Computed values

Y5Te4Se4 (space group C2/m) | r2SCAN+rVV10 | magnetic moment: 0.00 μB/atom
MnMgCaO4 (space group Pmc2_1) | r2SCAN+U (remark: the magnetic order is undecided) | magnetic moment: 0.43 μB/atom